First-principles data

Calculations on HfSe2 (space group I-42d) with MACE-MPA-0 (machine-learned potential) (remark: without LO-TO splitting) yield a top zone-centre optical mode of 221 cm⁻¹.
With PBE, we obtain for Pt₂Ni₂GeSi₃ (space group Pm) (+0.8% biaxial strain in the (100) plane) an a-axis length of 5.349 Å, a cell length b of 3.560 Å, a cell parameter along the c axis of 6.028 Å, a ρ of 9.611 g/cm3, a mean nearest-neighbor separation of 2.376 Å and a shortest Ni–neighbor distance in the first coordination shell of 2.317 Å.